DFT results

1. ordered Cd0.5Zn0.5S0.875Te0.125 (Pm), neutral Te-on-Cd antisite (site 4 of 4), 32-atom cell, from the pure elements: DFT (PBEsol) defect formation energy 2.90 eV